Simulation summary

r2SCAN gives Li2CaCrO4 in No. 121 a net spin moment of 0.0 μ_B/atom.
r2SCAN gives YCo2As2 in No. 139 a net spin moment of 0.3 μ_B/atom.
r2SCAN+rVV10 predicts that CsFeCl4 in No. 88 has a net spin moment of 0.0 μ_B/atom.
r2SCAN predicts that Co2FeSb in No. 225 has a net spin moment of 1.6 μ_B/atom.
r2SCAN predicts that CeAl2Si2 in No. 164 has a net spin moment of 0.2 μ_B/atom.
r2SCAN+rVV10 predicts that Na2CrCl4 in P21/c has a net spin moment of 0.0 μ_B/atom.
r2SCAN gives CuMnWS4 in No. 112 a net spin moment of 0.0 μ_B/atom.
r2SCAN gives TlLaBr6 in No. 146 a net spin moment of 0.0 μ_B/atom.
rev-vdW-DF2 predicts that POCl3 in No. 36 has a net spin moment of 0.0 μ_B/atom.
r2SCAN+rVV10 gives Mn2(OH)3I in P21/m a net spin moment of 0.0 μ_B/atom.
r2SCAN+rVV10 predicts that BaAg2C4 in No. 123 has a net spin moment of 0.0 μ_B/atom.
r2SCAN+rVV10 predicts that AgZrSe2 in No. 164 has a net spin moment of 0.0 μ_B/atom.
r2SCAN+rVV10 gives Rb2LiCrI6 in No. 164 a net spin moment of 0.0 μ_B/atom.
r2SCAN gives cubic K2TeCl6 a net spin moment of 0.0 μ_B/atom.
r2SCAN+U gives KNaNi2O4 in No. 8 a net spin moment of 0.0 μ_B/atom.
r2SCAN predicts that CrPt3 in No. 194 has a net spin moment of 0.0 μ_B/atom. Experiment gives CrPt3 (Cu3Au type, Pm-3m) a saturation moment per atom of 0.545 μB (0 K, ordered state).